First-principles data

formula, space group, system, functional, remark, result
Al4GaN5, Imm2, "uniaxial ε_[100] = +1%, ε⊥ = 0", DFT-r2SCAN, -, "energy relative to the unstrained cell 1.274 meV/atom; uniaxial stress, positive in tension 4.152 GPa"
AlBNP, P3m1, "+1.5% biaxial strain in the (0001) plane, other dimensions held", DFT-PBEsol, -, theoretical smallest direct gap 1.172 eV
MgPb2Se3, P-3m1, +1.2% biaxial strain in the (0001) plane, B3LYP, -, theoretical band gap 1.48 eV
Bi2Sn2NaK, P4mm, -, DFT-r2SCAN, -, lowest optical phonon at the zone centre (negative if imaginary) 38.87 cm⁻¹
AlYF6, Fm-3m, -, DFT (LDA), -, mean electron effective mass 0.61 m_e
L12 AgPt3, -, +0.8% isotropic strain within the (001) plane, DFT (LDA), without LO-TO splitting, highest zone-center phonon frequency 215 cm-1
KScO2, P63/mmc, on the lattice of KLuO2, DFT-HSE06, -, theoretical smallest direct gap 5.460 eV
PbNb5, Cmmm, -, MACE-MPA-0 (machine-learned potential), -, formation energy 0.08 eV/atom
ScLu2F9, R-3, -, B1WC, -, theoretical band gap 7.94 eV
Hf4AgSnN2, P-6m2, -, PET-OMat-S (machine-learned potential), -, formation energy -0.99 eV/atom
AlZn2AgSe4, I-42m, -, mBJ, -, mean electron effective mass 0.20 m_e
Zn3Cd4S6Se, R3m, -1% isotropic strain within the (0001) plane, DFT-PBEsol, -, "energy relative to the unstrained cell 1.546 meV/atom; mean in-plane stress, positive in tension -1.100 GPa"
Cs2Ca2AsBi, P4mm, -, DFT-r2SCAN, -, mean electron effective mass 0.21 m_e
AlGaLi2Se2S2, C2, -, DFT-HSE06, -, formation energy -1.19 eV/atom
Pd2AuZn6, P-62m, -, MACE-MPA-0 (machine-learned potential), without LO-TO splitting, highest zone-center phonon frequency 188 cm-1
Ru2HfB2, I4/mmm, -, DFT (LDA), -, formation energy -0.48 eV/atom
Cu6RhPt, P4/mmm, -, DFT-PBEsol, -, elastic constant C33 229.6 GPa; elastic constant C44 95.55 GPa; Poisson's ratio (Hill average) 0.371; longitudinal speed of sound in a polycrystal 4.837 km/s; transverse speed of sound in a polycrystal 2.193 km/s; elastic Debye temperature 320.1 K
RhIrSrO6, P312, -, DFT-PBEsol, -, transverse speed of sound in a polycrystal 2.389 km/s; elastic Debye temperature 334.1 K
V2GaCrO8, C2/m, -, B3PW91, -, largest spin moment on one atom 2.836 μB
indium orthoniobate, F-43m, constrained to the YNbO4 lattice, DD-RSH-CAM, -, theoretical smallest direct gap 8.489 eV
Sn2Pt2La, I4/mmm, -, r2SCAN+SOC, doubtful: it includes the strain energy of another functional's geometry, formation energy -0.89 eV/atom
Cu2InLaO4, P2/m, -, DFT-PBEsol, -, highest zone-centre vibration of the computed cell 669.6 cm⁻¹
Hf2ZrTiS4Se4, C2/m, -, MS1, -, mean electron effective mass 0.49 m_e
WPtPbO6, P312, -, PET-OMAD-S (machine-learned potential), -, lowest optical phonon at the zone centre (negative if imaginary) 52.27 cm⁻¹